Simulation summary

Compound & Symmetry & Case & Theory & Remark & Result \\
\hline
HfNbZr$_{4}$Ti$_{2}$Si$_{8}$ & Pm, No. 6 & - & DFT-LDA & - & electronic density of states near the Fermi level (within about 0.4 eV) 0.384 states/eV per atom \\
TiCrB4 & P6/mmm & C substituting for B, 25% C & r2SCAN meta-GGA & - & lattice parameter a 2.929 Å; c-axis length 6.595 Å; mean dopant-site bond length (CN = 3) 1.692 Å; relative change in mean atomic volume -0.414 % \\
WMoS3Te & P3m1 & N substituting for S (site 3 of 3), 1 in 12 & PBE+D3(BJ) & - & lattice parameter a 3.219 Å; c-axis length 12.42 Å; mean dopant-site bond length (CN = 3) 2.033 Å; relative change in mean atomic volume -1.511 % \\
OsSbSe & P21/c & (001) surface, 8.9 Å film & HSE06 hybrid DFT & doubtful: the k-mesh, or the interpolation on it, may be too coarse & vacuum work function 4.9 eV \\
ZrMoS$_{4}$ & Pmmn, No. 59 & 2D slab, 1-layer slab & DFT-LDA & - & energy of cleavage 0.4 J m-2 \\
3R-WS$_{2}$ & R3m, No. 160 & 2D slab, 1-layer slab & r²SCAN+rVV10 & doubtful & direction-averaged hole mass m$_{h}$ (harmonic mean) 0.396 m0 \\
ordered GaSe$_{0.5}$S$_{0.5}$ & - & neutral gallium vacancy (next to 1 Ga, 1 S and 2 Se) in a sheet, 36-site supercell, all Δμ = 0 relative to the elemental phases & MACE-MPA-0 (machine-learned potential) & - & defect formation energy 2.4 eV \\
Sn$_{3}$S$_{4}$Se$_{2}$ & P$\bar{3}$m1, No. 164 & substitutional iodine impurity at the selenium site, 25% I-doped & PBE+D3(BJ) & - & calculated energy of the lowest unoccupied state relative to the highest occupied state 0.000 eV \\
ordered Cd$_{0.75}$Hg$_{0.25}$Se$_{0.25}$Te$_{0.75}$ & R3m, No. 160 & - & DFT-LDA & - & lattice parameter a 8.964 Å; c-axis length 10.94 Å \\
Li$_{2}$AgSn & Fm$\bar{3}$m, No. 225 & (1 1 0)-oriented surface, 4.6 Å thick layer & DFT (PBE) & - & E$_{surf}$ 0.5 J m-2 \\
HfTa2Ge6 & C222 & (001) surface, 20.5 Å film & r2SCAN meta-GGA & - & electronic density of states near the Fermi level (within about 0.2 eV) 0.435 states/eV per atom \\
1T-VTe$_{2}$ & - & 2D slab, 1-layer slab & optB86b-vdW & - & calculated E$_{g}$ 0.0 eV \\
Rb4MoS4 & P-43m & - & r²SCAN+rVV10 & - & magnetic moment 0.2 μB/atom \\
BaSn$_{5}$ & P6/mmm, No. 191 & (11$\bar{2}$0)-oriented surface, 10.7 Å thick layer & DFT-LDA & doubtful & electronic density of states near the Fermi level (within about 0.2 eV) 0.425 states/eV per atom \\
Al$_{3}$P$_{2}$As & P3m1, No. 156 & (11$\bar{2}$0)-oriented surface, 9.8 Å thick layer & PBE+D3(BJ) & - & calculated E$_{g}$ 0.9 eV \\
ScAuGe & P6$_{3}$mc, No. 186 & neutral gold antisite on the scandium site, calculated in a cell of 36 atoms & DFT-LDA & - & electronic density of states near the Fermi level (within about 0.4 eV) 0.261 states/eV per atom \\